transition-state theory on r2SCAN+rVV10 run on bare Cu(111) surface, reaction MoCl5 → MoCl4* + Cl* at a full inhibitor layer of acetic acid (bound by AcOH → C2H3O2* + ½ H2; 6.7 per nm²), supercell area 1.48 nm², p_gas = 10 Pa (remark: not checked against measurements; the adsorbed precursor is ionized, so this holds only at about one per cell; the inhibitors move aside, over an unknown barrier; with estimated vibrations) finished: Arrhenius Ea of the reaction from the adsorbed state at 400 °C = 1.16 eV, log10 of the attempt frequency for reaction from the adsorbed state in s⁻¹ at 400 °C = 12.4, lg(k/s⁻¹) for the reaction starting from the adsorbed state, 400 °C = 3.7, log10 of the site-normalised forward rate (s⁻¹) at 400 °C, reverse step neglected = -0.5
rev-vdW-DF2//r2SCAN+rVV10 run on RuAl (110) surface, bare before adsorption, with 1.0 × 10¹⁴ Br atoms/cm² adsorbed, reaction 1/2 Br2(g) → Br(surface), 1.00 nm² surface cell (remark: r2SCAN+rVV10 missed its lab check; r2SCAN+rVV10's magnetism here may be an artefact) finished: integral reaction energy at this coverage, averaged from zero coverage = -2.16 eV